compound  system  functional  remark  result
bare TiN(100)  reaction Mo(CO)6 → Mo(CO)5* + CO* at a full inhibitor layer of methanethiol (bound by MeSH → CH3S* + ½ H2; 6.2 per nm²), less one molecule per cell,, 1.78 nm² cell, gas at 10 Pa  transition-state theory on optB88-vdW//r2SCAN+rVV10  not checked against measurements; the product can fall back, so it assumes a further step that takes 1 s; with estimated vibrations  log₁₀ of the net reaction rate per surface site (s⁻¹) at 150 °C, side reactions ignored -18.5; log₁₀ of the net reaction rate per surface site (s⁻¹) at 250 °C, side reactions ignored -18.0; log₁₀ of the net reaction rate per surface site (s⁻¹) at 350 °C, side reactions ignored -17.6
pristine W(110)  reaction Mo(PhEt)2 → C16H19Mo* + H* (by C-H scission; Mo(PhEt)2 = bis(ethylbenzene)molybdenum) at a full inhibitor layer of butanethiol (bound by BuSH → C4H9S* + ½ H2; 6.1 per nm²), less one molecule per cell,, surface cell area 1.48 nm², p = 10 Pa  transition-state theory on optB88-vdW//r2SCAN+rVV10  not checked against measurements; a structure isn't fully relaxed; an unconfirmed saddle; assumes that the H is carried off; the reference layer relaxed to a lower form; with estimated vibrations  log₁₀ of the net reaction rate per surface site (s⁻¹) at 150 °C, side reactions ignored -11.1; log₁₀ of the net reaction rate per surface site (s⁻¹) at 250 °C, side reactions ignored -9.6; log₁₀ of the net reaction rate per surface site (s⁻¹) at 350 °C, side reactions ignored -8.5
non-crystalline SiO2 with 4.1 surface OH groups per square nanometer  reaction O-H* + CoCp(CO)2 → O-Co(CO)2* + CpH (CoCp(CO)2 = dicarbonyl(cyclopentadienyl)cobalt) at a full inhibitor layer of bis(dimethylamino)dimethylsilane (bound by SiMe2(NMe2)2 + H* → SiC4H12N* + C2H7N; 2.1 per nm²), less one molecule per cell,, surface cell area 1.45 nm², p = 10 Pa  transition-state theory on HSE06-D3(BJ)//r2SCAN+rVV10  not checked against measurements; one patch of a glass that a learned potential made; the reference layer relaxed to a lower form; the slab has a lower form; with estimated vibrations  log₁₀ of the net reaction rate per surface site (s⁻¹) at 150 °C, side reactions ignored -19.0; log₁₀ of the net reaction rate per surface site (s⁻¹) at 250 °C, side reactions ignored -15.5; log₁₀ of the net reaction rate per surface site (s⁻¹) at 350 °C, side reactions ignored -13.0
pristine Ru(0001)  reaction Ru(acac)3 → C15H20O6Ru* + H* (by C-H scission; Ru(acac)3 = tris(acetylacetonato)ruthenium) at a full inhibitor layer of acetic acid (bound by AcOH → C2H3O2* + ½ H2; 7.6 per nm²), less one molecule per cell,, surface cell area 1.57 nm², p = 10 Pa  transition-state theory on rev-vdW-DF2//r2SCAN+rVV10  not checked against measurements; assumes that the H is carried off; with estimated vibrations  log₁₀ of the net reaction rate per surface site (s⁻¹) at 150 °C, side reactions ignored -10.9; log₁₀ of the net reaction rate per surface site (s⁻¹) at 250 °C, side reactions ignored -10.1; log₁₀ of the net reaction rate per surface site (s⁻¹) at 350 °C, side reactions ignored -9.6
bare amorphous HfO2  reaction [C6H5N]H* + Hf(NMe2)4 → [C6H5N]Hf(NMe2)3* + HNMe2 (Hf(NMe2)4 = tetrakis(dimethylamido)hafnium) at a full inhibitor layer of aniline (bound by aniline → C6H6N* + H*; 1.7 per nm²), less one molecule per cell,, 1.19 nm² cell, gas at 10 Pa  transition-state theory on rev-vdW-DF2//r2SCAN+rVV10  not checked against measurements; one patch of a glass that a learned potential made; the reference layer relaxed to a lower form; with estimated vibrations  log₁₀ of the net reaction rate per surface site (s⁻¹) at 150 °C, side reactions ignored -0.6; log₁₀ of the net reaction rate per surface site (s⁻¹) at 250 °C, side reactions ignored 2.0; log₁₀ of the net reaction rate per surface site (s⁻¹) at 350 °C, side reactions ignored 3.6
pristine Cu(111)  reaction Hf(MeCp)2Me2 → C14H19Hf* + H* (by C-H scission; Hf(MeCp)2Me2 = dimethylbis(methylcyclopentadienyl)hafnium), surface cell area 1.48 nm², p = 10 Pa  transition-state theory on rev-vdW-DF2//r2SCAN+rVV10  this method missed its lab check on sticking probabilities; assumes that the H is carried off  log₁₀ of the net reaction rate per surface site (s⁻¹) at 150 °C, side reactions ignored -5.5; log₁₀ of the net reaction rate per surface site (s⁻¹) at 250 °C, side reactions ignored -4.6; log₁₀ of the net reaction rate per surface site (s⁻¹) at 350 °C, side reactions ignored -3.9; log₁₀ of the net reaction rate per surface site (s⁻¹) at 450 °C, side reactions ignored -3.4
Mo(110) with a (2×1) overlayer of 0.5 ML O in threefold hollow sites  reaction Ru(tmm)(CO)3 → RuC6H6O2* + CO* (Ru(tmm)(CO)3 = tricarbonyl(trimethylenemethane)ruthenium) at a full inhibitor layer of aniline (bound by aniline → C6H6N* + ½ H2; 3.9 per nm²), surface cell area 1.82 nm², p = 10 Pa  transition-state theory on optB88-vdW//r2SCAN+rVV10  not checked against measurements; a higher saddle may lie on the way; from a constrained structure, not a true saddle; the inhibitors move aside, over an unknown barrier; the product can fall back, so it assumes a further step that takes 1 s; with estimated vibrations  log₁₀ of the net reaction rate per surface site (s⁻¹) at 150 °C, side reactions ignored -34.8; log₁₀ of the net reaction rate per surface site (s⁻¹) at 250 °C, side reactions ignored -31.1; log₁₀ of the net reaction rate per surface site (s⁻¹) at 350 °C, side reactions ignored -28.5
a-Si3N4 surface bearing 4.3 NH2 groups and 4.3 NH groups per nm²  reaction [C8H18O3P]* + Mo(CO)6 → [C8H18O3P]Mo(CO)5* + CO at a full inhibitor layer of octylphosphonic acid (bound by OctPO3H2 + NH2* → PC8H18O3* + NH3; 4.3 per nm²), less one molecule per cell,, surface cell area 1.16 nm², p = 10 Pa  transition-state theory on HSE06-D3(BJ)//r2SCAN+rVV10  not checked against measurements; its edge-sharing tetrahedra may be unusually reactive; one patch of a glass that a learned potential made; the reference layer relaxed to a lower form; the slab has a lower form; with estimated vibrations  log₁₀ of the net reaction rate per surface site (s⁻¹) at 150 °C, side reactions ignored -18.9; log₁₀ of the net reaction rate per surface site (s⁻¹) at 250 °C, side reactions ignored -15.4; log₁₀ of the net reaction rate per surface site (s⁻¹) at 350 °C, side reactions ignored -12.9
native oxide of tungsten, modeled as amorphous WO3 with 4.1 OH per nm²  reaction [C2H3O2]* + MoCl5 → Cl* + [C2H3O2]MoCl4 at a full inhibitor layer of acetic acid (bound by AcOH + OH* → C2H3O2* + H2O; 3.4 per nm²), less one molecule per cell,, surface cell area 1.46 nm², p = 10 Pa  transition-state theory on HSE06-D3(BJ)//r2SCAN+rVV10  not checked against measurements; from a constrained structure, not a true saddle; one patch of a glass that a learned potential made; with estimated vibrations  log₁₀ of the net reaction rate per surface site (s⁻¹) at 250 °C, side reactions ignored -3.5; log₁₀ of the net reaction rate per surface site (s⁻¹) at 400 °C, side reactions ignored -2.9; log₁₀ of the net reaction rate per surface site (s⁻¹) at 550 °C, side reactions ignored -2.4
Si0.5Ge0.5(100) with OH on each dimer's Si and H on its Ge, on alternate sides of the row  reaction Ge-H* + RuO4 → Ge-(RuO4·H)*, surface cell area 1.22 nm², p = 10 Pa  transition-state theory on HSE06-D3(BJ)//r2SCAN+rVV10  r2SCAN+rVV10 missed its lab check on sticking probabilities; a lower, reacted state exists; an electron probably moves on adsorption; its electronic state is in doubt; one random arrangement of the alloy  log₁₀ of the net reaction rate per surface site (s⁻¹) at 150 °C, side reactions ignored 4.3; log₁₀ of the net reaction rate per surface site (s⁻¹) at 250 °C, side reactions ignored 4.2; log₁₀ of the net reaction rate per surface site (s⁻¹) at 350 °C, side reactions ignored 4.0; log₁₀ of the net reaction rate per surface site (s⁻¹) at 450 °C, side reactions ignored 3.8
amorphous Si2N2O surface terminated with 1.7 NH2, 3.4 OH and 3.4 NH groups per nm²  reaction O-H* + Ru(PhEt)(Et-chd) → O-Ru(PhEt)(Et-chd·H)* (Ru(PhEt)(Et-chd) = (1-ethyl-1,4-cyclohexadiene)(ethylbenzene)ruthenium), surface cell area 1.18 nm², p = 10 Pa  transition-state theory on ωB97M-V//r2SCAN+rVV10  r2SCAN+rVV10 missed its lab check on sticking probabilities; a lower path may exist; its edge-sharing tetrahedra may be unusually reactive; one patch of a glass that a learned potential made; the product can fall back, so it assumes a further step that takes 1 s; the slab has a lower form  log₁₀ of the net reaction rate per surface site (s⁻¹) at 150 °C, side reactions ignored -11.9; log₁₀ of the net reaction rate per surface site (s⁻¹) at 250 °C, side reactions ignored -12.7; log₁₀ of the net reaction rate per surface site (s⁻¹) at 350 °C, side reactions ignored -13.3; log₁₀ of the net reaction rate per surface site (s⁻¹) at 450 °C, side reactions ignored -13.7